Computed values

When Zr₂SiS₂ in P4/nmm is calculated with r2SCAN, the computed energy gap is 0.00 eV. When Tl₂MnTeO₆ in P-31c is calculated with r2SCAN, the shear modulus G is 20 GPa and the modulus of elasticity is 48 GPa. When Cs₂Ni₂Mo₃O₁₂ in P2₁3 (temperature: 300) is calculated with r²SCAN+U, the four-phonon contribution to the total scattering rate of heat-carrying phonons at 300 K (BTE, r2SCAN+U) is 19.7 % and the mean free path at which the normalized cumulative κ_ph reaches 0.5 at 300 K in r²SCAN+U BTE calculations is 29.4 nm. When CsMnP in P4/nmm is calculated with r²SCAN+rVV10, the crystallographic density D_x is 4.60 g/cc, the decomposition energy (negative if stable) is -117 meV atom⁻¹ and the cohesive energy per atom is 3.28 eV/atom. When Nb3S2 in I4/mmm is calculated with rev-vdW-DF2, the depth of the highest occupied state below the vacuum level in an isolated layer is 4.31 eV, the vacuum potential step across an isolated monolayer is 0.00 eV, the computed E_g(monolayer) − E_g(bulk) is 0.00 eV, the net sheet magnetisation of a free-standing layer is 0 μB per nm² and the exfoliation energy (E_exf) is 33.1 meV Å⁻². We ran HSE06 on Ga2GeO5 in C2/m and found that its computed E_g (direct) is 4.65 eV. When Hf₂O in P-3m1 is calculated with PBEsol, the ΔE_f is -1.78 eV/atom. When K₂Sc₂Se₃ in R-3m is calculated with r2SCAN, the crystallographic density D_x is 3.32 g/cc, the decomposition energy (negative if stable) is 52 meV atom⁻¹, the cohesive energy per atom is 4.04 eV/atom and the total DOS at the Fermi energy is 0.41 per eV per atom. When Sc₃GaO (100) in Pm-3m is calculated with PBEsol, the γ_surf is 1.34 J/m². When NiAs-type VTe is calculated with r2SCAN, the crystallographic density D_x is 6.42 g/cc. When ZrTi₂ in C2/m (temperature: 300) is calculated with PET-MAD, anharmonic (SCPH), on a structure that the potential relaxed and DFT didn't, the static ω_min in the supercell (SCPH, ML potential, T = 300 K) is 19 cm-1, the lowest cell-doubling ω_static (SCPH, 300 K, MLIP) is 19 cm-1, the SCPH anharmonicity parameter σ at T = 300 K with quantum nuclear motion, using a machine-learning interatomic potential is 0.24, the SCPH phonon free energy at 300 K using a machine learning interatomic potential is -29.9 meV atom⁻¹, the lowest temperature of dynamical stability from SCPH with an MLIP is 60 K and the anharmonicity measure σ^A at 300 K without zero-point motion (SCPH, machine-learned potential) is 0.24. When V₂SiO₄ in Pnma is calculated with r²SCAN+U, the K_0 is 143 GPa. When In₄Bi₃ (100) in Cmcm is calculated with r²SCAN+rVV10, the γ_surf is 0.51 J/m². When SiAs₄S₄ in I-4 (carriers: holes) is calculated with a thermal average over PBEsol's bands (fitted to HSE06's, with spin-orbit coupling), the hole transport effective mass m*_σ from HSE06 bands is 0.811 m_0. We ran HSE06 on In₂Te₃ in Cm (carriers: both) and found that its effective mass m* of electrons along the axis of smallest mass from the HSE06 hybrid functional is 0.22 m_0, its largest principal electron effective mass (HSE06) is 0.69 m_0, its assured electron density-of-states effective mass (HSE06) is 0.50 m_0, its n-type Fermi surface complexity factor N_v*K* from HSE06 is 1.5, its assured n-type complexity factor calculated with the HSE06 hybrid functional is 1.5 and its minimum vertical separation between the two lowest conduction bands near the CBM (HSE06) is 0.10 eV. We ran r2SCAN on LuBiTe₃ (110) in Fddd and found that its γ_surf is 0.24 J/m². We ran r2SCAN on Ni2Cu4Ga6Al3 in P4/mmm and found that its K_0 is 113 GPa. We ran r²SCAN's bands fitted to HSE06's (with spin-orbit coupling) on In₄AsP₃ in P-43m and found that its E_g of the adopted band structure in HSE06 with spin-orbit interaction is 1.10 eV. We ran r²SCAN+rVV10 on Cd(IO₃)₂ in P2₁ and found that its mean refractive index change per unit pressure is 59.82 10⁻³ per GPa, its maximum stress-optic coefficient is 52.1 per TPa, its maximum M_2 (longitudinal acoustic mode) is 156.30 10⁻¹⁵ s³/kg and its highest value of the Brillouin figure n⁷p²/(ρv) is 1213.6 10⁻⁹ m² s/kg. When Na₂AuSb in Cmcm is calculated with r²SCAN+rVV10, the K_0 is 30 GPa. When Zn₂Mn₂GeO₈ in C2/m is calculated with r2SCAN, the ΔE_f is -1.79 eV/atom. We ran r2SCAN on Sn₃Ge₅Si₂O₂₀ (101) in P2 and found that its γ_surf is 1.34 J/m². When tetragonal CrB in I4₁/amd is calculated with r2SCAN (remark: the magnetic order is undecided), the maximum local moment m_max is 0.45 μB, the saturation magnetization is 0.00 T, the absolute DOS spin polarization at E_F is 0.00 % and the ferromagnetic stabilization energy relative to the lowest competing magnetic order is -2 meV per magnetic atom. When AgMg₂AlTe₄ in I-42m (carriers: holes) is calculated with a thermal average over PBEsol's bands (fitted to HSE06's, with spin-orbit coupling), the hole transport effective mass m*_σ from HSE06 bands is 0.809 m_0.